Computed values

| Compound | Space group | Case | Theory | Remark | Result |
|---|---|---|---|---|---|
| ScNi5 | P6/mmm | - | LDA | - | magnetic moment 0.2 Bohr magnetons per atom |
| Ti4AgAl5 | P4/mmm | +2.4% uniaxial strain along [001] | r2SCAN | - | length of lattice vector a 2.815 Å; cell length c 20.46 Å; density 4.448 g/cc; mean nearest-neighbor separation 2.815 Å; shortest Ag nearest-neighbour distance 2.815 Å; d_max from Ag to its first coordination shell 2.870 Å |
| Ge3Si2C | P3m1 | - | PET-OMAD-S (machine-learned potential) | - | volume 18 Å³/atom |
| Mn3Co4 | I4mm | - | PBEsol | - | formation energy 0.1 eV per atom |
| SrCuSi2 | Cmcm | - | HSE06 | - | volume 19 Å³/atom |
| KBa2BiO5 | Immm | -1.5% biaxial strain in the (010) plane | PBEsol | - | volume 18 Å³/atom |
| tetragonal Lu2Ge2O7 | - | - | OFR2 | - | theoretical E_g (direct) 3.763 eV |
| MgTaRh2 | P4/mmm | - | r2SCAN | doubtful: it relaxed to a cell whose proportions differ from the given one's by over 8% | theoretical electronic band gap 0.0 eV |
| Hf2Sn3S4Se6 | P3m1 | +1.5% biaxial strain in the (0001) plane | rev-vdW-DF2 | - | hole effective mass (harmonic mean over directions) 0.293 m₀; strain energy per atom 4.347 meV atom⁻¹; average in-plane stress (tensile positive) 1.897 GPa |
| CaMgZn2Al2 | P-3m1 | - | AM05 | doubtful: it includes the strain energy of another functional's geometry | formation energy -0.2 eV per atom |
| CSe2 | P-3m1 | - | r2SCAN+rVV10 | - | density 5.591 g/cc; mean nearest-neighbor separation 2.252 Å; length of lattice vector a 3.088 Å; cell length c 6.111 Å; minimum C–neighbor distance d_min 2.252 Å |
| Ca3Mg | Cmcm | +0.75% uniaxial strain along [001] | MS-B86bl | - | theoretical electronic band gap 0.0 eV |